Simulation summary

the reactant complex for gas-phase oxidative addition of CH3CH2I to RhH(CO)3 to give RhH(C2H5)I(CO)3 (spin multiplicity 1) was studied in ωB97M-V//ωB97X-D3(BJ) (remark: not checked against measurements), where its H − H(separated reactants) at 298 K equals -27.4 kJ mol⁻¹.